We ran DFT-PBEsol on antimony on the aluminum site (Sb_{Al}) in α-aluminum(III) oxide (space group R-3c) (neutral charge state) and found that its radial distance R of the 3 nearest O atoms from Sb is 2.10 Å, its k_stretch(Sb–O) for the 3 nearest O atoms is 7.9 eV/Å², its antimony–oxygen separation for the 4th to 6th closest neighbouring oxygen atoms is 2.26 Å and its Sb–O stretching force constant for the 4th to 6th nearest O atoms is 2.5 eV/Å². We ran DFT-r2SCAN on Sb on Zn's site in ZnInGaO4 (space group R3m) (ordered model, charge +1) and found that its minimum antimony–oxygen separation r_min is 2.07 Å, its Sb–O stretching force constant for the nearest O atom is 9.9 eV/Å², its Sb–O distance to the 2nd nearest O atom is 2.13 Å, its Sb–O stretching force constant for the 2nd nearest O atom is 4.6 eV/Å², its distance from Sb to each of its 3rd to 4th closest O neighbors is 2.15 Å and its spring constant for stretching between antimony and the 3rd to 4th closest oxygen atoms is 5.8 eV/Å². When antimony on the magnesium site (Sb_{Mg}) in magnesium monoxide (q = +1) is calculated with DFT-PBEsol, the radial distance R of the 6 nearest O atoms from Sb is 2.21 Å and the k_stretch(Sb–O) for the 6 nearest O atoms is 3.7 eV/Å². When antimony on the indium site (Sb_{In}) in bixbyite diindium trioxide (indium site of S6 point symmetry, defect with charge +2 e) is calculated with DFT-HSE06, the radial distance R of the 6 nearest O atoms from Sb is 2.00 Å and the k_stretch(Sb–O) for the 6 nearest O atoms is 9.4 eV/Å². When antimony on the germanium site (Sb_{Ge}) in tetragonal germanium(IV) oxide (q = +1) is calculated with DFT-PBEsol, the radial distance R of the 4 nearest O atoms from Sb is 1.97 Å, the k_stretch(Sb–O) for the 4 nearest O atoms is 13.9 eV/Å², the antimony–oxygen separation for the 5th to 6th closest neighbouring oxygen atoms is 1.97 Å and the Sb–O stretching force constant for the 5th to 6th nearest O atoms is 12.0 eV/Å². We ran DFT-r2SCAN on antimony on the zirconium site (Sb_{Zr}) in baddeleyite (zirconium(IV) oxide) (q = +1) and found that its distance between Sb and its 6th closest O neighbour is 2.09 Å, its k_stretch(Sb–O) for the 6th nearest O is 3.1 eV/Å², its distance between Sb and its 7th closest O neighbour is 2.59 Å and its k_stretch(Sb–O) for the 7th nearest O is -3.8 eV/Å². When antimony on the gallium site (Sb_{Ga}) in monoclinic gallium sesquioxide (Ga_oct site, defect charge +2) is calculated with DFT-PBEsol, the radial distance R of the 3 nearest O atoms from Sb is 1.98 Å, the k_stretch(Sb–O) for the 3 nearest O atoms is 12.9 eV/Å², the distance between Sb and its 4th closest O neighbour is 2.01 Å, the k_stretch(Sb–O) for the 4th nearest O is 10.3 eV/Å², the antimony–oxygen separation for the 5th to 6th closest neighbouring oxygen atoms is 2.03 Å and the Sb–O stretching force constant for the 5th to 6th nearest O atoms is 8.3 eV/Å². We ran DFT-HSE06 on antimony on the zinc site (Sb_{Zn}) in zinc monoxide (q = +1) and found that its minimum antimony–oxygen separation r_min is 2.02 Å, its Sb–O stretching force constant for the nearest O atom is 12.2 eV/Å², its Sb–O distance (2nd to 3rd nearest O atoms) is 2.09 Å, its bond-stretching force constant between antimony and each of its 2nd to 3rd closest oxygen atoms is 7.6 eV/Å², its distance between Sb and its 4th closest O neighbour is 2.15 Å and its k_stretch(Sb–O) for the 4th nearest O is 5.2 eV/Å². We ran DFT-r2SCAN on Sb on Be's site in wurtzite BeO (space group P63mc) (charge +1) and found that its radial distance R of the 3 nearest O atoms from Sb is 2.03 Å, its k_stretch(Sb–O) for the 3 nearest O atoms is 13.9 eV/Å², its distance between Sb and its 4th closest O neighbour is 2.11 Å and its k_stretch(Sb–O) for the 4th nearest O is 8.5 eV/Å².